* Zn2SnSiO6 (R3), +2.4% biaxial strain in the (0001) plane: mBJ (remark: doubtful) directionally averaged hole effective mass (harmonic mean) 3.506 m_0
* PbSi₄C₅ (R3m, #160), -1.2% biaxial strain in the (0001) plane: LDA (remark: doubtful: the gap is so narrow that the bands may be inverted) directionally averaged hole effective mass (harmonic mean) 0.621 m_0
* beta-quartz SiO₂, +3% biaxial strain in the (11-20) plane: PBEsol (remark: doubtful) directionally averaged hole effective mass (harmonic mean) 2.411 m_0
* barium calcium titanium oxide BaCaTi₂O₆ (P4/mmm, #123), at 4 GPa: PBE (remark: doubtful) directionally averaged hole effective mass (harmonic mean) 1.213 m_0
* GeSi9 (I-4): PBEsol directionally averaged hole effective mass (harmonic mean) 0.210 m_0
* ordered Mg₀.₁₂₅Zn₀.₈₇₅O (Amm2, #38): r2SCAN directionally averaged hole effective mass (harmonic mean) 0.612 m_0
* LaScAl2O6 (P21/c): PBEsol directionally averaged hole effective mass (harmonic mean) 1.441 m_0
* indium gallium phosphide In₂GaP₃ (P3m1, #156), +1% biaxial strain in the (0001) plane: GLLB-SC directionally averaged hole effective mass (harmonic mean) 0.202 m_0
* Be2ZnCdO4 (Pm), -0.5% uniaxial strain along [100]: PBEsol (remark: doubtful) directionally averaged hole effective mass (harmonic mean) 0.959 m_0
* yttrium aluminum oxide Y₃AlO₆ (Cm, #8), -1.2% biaxial strain in the (001) plane: PBEsol (remark: doubtful) directionally averaged hole effective mass (harmonic mean) 3.106 m_0
* anti-CdCl2-type Cs2O (R-3m), -1.5% biaxial strain in the (0001) plane: PBEsol directionally averaged hole effective mass (harmonic mean) 2.274 m_0, E_strain 1.542 meV atom⁻¹, mean in-plane stress σ∥ (positive = tensile) -0.453 GPa
* lithium silver tantalum oxide LiAgTa₂O₆ (R3, #146): PBE+U (remark: doubtful) directionally averaged hole effective mass (harmonic mean) 1.876 m_0
* Al3Sb2As (P3m1): r2SCAN+D3(BJ) directionally averaged hole effective mass (harmonic mean) 0.226 m_0
* Pb2ZnF6 (I4/mmm), at 2.5 GPa: rVV10 directionally averaged hole effective mass (harmonic mean) 1.187 m_0
* calcium tin zirconium oxide CaSnZr₂O₆ (P4/mmm, #123): PBEsol (remark: doubtful) directionally averaged hole effective mass (harmonic mean) 1.536 m_0
* barium strontium titanium oxide Ba₂SrTi₃O₉ (Cmmm, #65): LAK (remark: doubtful) directionally averaged hole effective mass (harmonic mean) 1.218 m_0
* Y2Sc2InN5 (R3m): PBEsol directionally averaged hole effective mass (harmonic mean) 0.414 m_0
* yttrium scandium indium nitride YSc₂In₂N₅ (Imm2, #44): r2SCAN (remark: doubtful) directionally averaged hole effective mass (harmonic mean) 0.439 m_0
* GaBN₂ (P-62m, #189): rev-vdW-DF2 directionally averaged hole effective mass (harmonic mean) 1.177 m_0
* HgCd₃S₃Se (P3m1, #156): PBE (remark: doubtful: the gap is so narrow that the bands may be inverted) directionally averaged hole effective mass (harmonic mean) 0.138 m_0
* ordered GeS₀.₁₂₅Se₀.₈₇₅ (Cm, #8), +2.4% biaxial strain in the (001) plane: rev-vdW-DF2 (remark: doubtful) directionally averaged hole effective mass (harmonic mean) 0.488 m_0
* wolframite-type ScTaO₄ (P2/c, #13): PBE (remark: doubtful) directionally averaged hole effective mass (harmonic mean) 3.211 m_0
* magnesium cadmium zinc selenide MgCd₂ZnSe₄ (Cm, #8): TPSS directionally averaged hole effective mass (harmonic mean) 0.298 m_0
* tin silicide SnSi₅ (C2/m, #12), +3% biaxial strain in the (100) plane, other dimensions held: LDA (remark: doubtful: the gap is so narrow that the bands may be inverted) directionally averaged hole effective mass (harmonic mean) 0.162 m_0
* Ti2PtNiSn2 (R3m): PBEsol (remark: doubtful) directionally averaged hole effective mass (harmonic mean) 0.912 m_0
* Ge₄SSeTe₂ (Pm, #6), +2.25% shear strain between [100] and [010]: LDA (remark: doubtful: the gap is so narrow that the bands may be inverted) directionally averaged hole effective mass (harmonic mean) 0.189 m_0
* anatase-type SnO₂, +1.2% biaxial strain in the (001) plane: PBE+D3 (remark: doubtful) directionally averaged hole effective mass (harmonic mean) 2.850 m_0
* kappa-Al₂O₃, +1% biaxial strain in the (001) plane: r2SCAN (remark: doubtful) directionally averaged hole effective mass (harmonic mean) 2.600 m_0
* ordered W₀.₂₅Mo₀.₇₅Te₂ (Imm2, #44), at 4.5 GPa: r2SCAN directionally averaged hole effective mass (harmonic mean) 1.247 m_0
* GaAlBN3 (Cmcm): rev-vdW-DF2 directionally averaged hole effective mass (harmonic mean) 0.941 m_0
* ordered W₀.₅Mo₀.₅Te₂ (P-3m1, #164), +1.6% biaxial strain in the (0001) plane, other dimensions held: GLLB-SC (remark: doubtful) directionally averaged hole effective mass (harmonic mean) 0.524 m_0
* ordered GaSe₀.₇₅S₀.₂₅ (P3m1, #156), +1.2% shear strain between [11-20] and [0001]: LDA directionally averaged hole effective mass (harmonic mean) 0.264 m_0